DFT results

With DFT (PBEsol), we obtain for TiSiC2 in Pmn21 a conduction-band effective mass of 0.53 m₀.
Calculations on tetragonal InCd₂AuS₄ in No. 121 with r2SCAN meta-GGA yield a conduction-band effective mass of 0.09 m₀.
Calculations on tetragonal In₂LiAsS₂ in No. 119 with vdW-DF-cx yield a conduction-band effective mass of 0.10 m₀.
With r2SCAN meta-GGA, we obtain for AgBO2 in C2/m a conduction-band effective mass of 0.69 m₀.
Calculations on RbCs2As in Fm-3m with DFT-LDA (remark: doubtful: the gap is so narrow that the bands may be inverted) yield a conduction-band effective mass of 0.14 m₀.
With r2SCAN+rVV10, we obtain for tetragonal TiCs₂Br₅I in No. 107 (remark: doubtful) a conduction-band effective mass of 1.97 m₀.
When Ga0.5In0.5Sb (alloy, F-43m) is measured, the electron mass is 0.058 m_e (polycrystal, 5.7e+18 carriers per cm³, 300 K, n-type). With HISS, we obtain for monoclinic GaInSb₂ in No. 8 a conduction-band effective mass of 0.05 m₀.
Calculations on tetragonal W₂SrBaO₈ in No. 82 with mTASK (remark: doubtful) yield a conduction-band effective mass of 4.42 m₀.
With DFT (PBEsol), we obtain for tetragonal Cs₄Sr₄P₂BiAs in No. 107 a conduction-band effective mass of 0.21 m₀.
Calculations on Y2Cu2Sn2Se5S in P1 with DFT (PBEsol) (remark: doubtful: the cells may differ in a second way, such as a distortion that only some of them made, so their differences needn't come from the stated change) yield a conduction-band effective mass of 0.48 m₀.
Calculations on Ag2SiTeO6 in R3 with DFT (PBEsol) yield a conduction-band effective mass of 0.27 m₀.
Calculations on orthorhombic Ca₃GeF₂ in No. 63 with MS1 yield a conduction-band effective mass of 0.19 m₀.
Calculations on monoclinic Zr₂Na₄Se₃S₃ in No. 8 with HSE06 hybrid DFT (remark: doubtful) yield a conduction-band effective mass of 0.90 m₀.
With r2SCAN meta-GGA, we obtain for monoclinic SnBiTlHgBr₄ in No. 8 (remark: doubtful) a conduction-band effective mass of 0.33 m₀.
With HLE17, we obtain for monoclinic GaIn₃Ca₂Te₈ in No. 6 a conduction-band effective mass of 0.33 m₀.
Calculations on orthorhombic PdCs₂S₂ in No. 71 with r2SCAN meta-GGA (remark: doubtful) yield a conduction-band effective mass of 1.45 m₀.
Calculations on triclinic CdLi₂GeSe₂S₂ in No. 1 with PBEsol+U yield a conduction-band effective mass of 0.29 m₀.
With optB88-vdW, we obtain for hexagonal TaLiTe₂ in No. 194 a conduction-band effective mass of 0.47 m₀.
With rVV10, we obtain for trigonal Sn₃Hf₂S₁₀ in No. 164 a conduction-band effective mass of 0.51 m₀.
Calculations on CsLiCuAgBr4 in C2 with BLYP yield a conduction-band effective mass of 0.62 m₀.
With r2SCAN meta-GGA, we obtain for Mg2CdZnO4 in I-42m a conduction-band effective mass of 0.27 m₀.
Calculations on monoclinic Sr₉PN₅ in No. 8 with DFT (PBEsol) yield a conduction-band effective mass of 0.24 m₀.
With DFT (PBEsol), we obtain for rhombohedral Hf₃Si₄C₇ in No. 160 (remark: doubtful) a conduction-band effective mass of 0.58 m₀.
With HSE06+D3(BJ), we obtain for trigonal Sn₃Ti₂S₄Se₆ in No. 156 (remark: doubtful) a conduction-band effective mass of 0.60 m₀.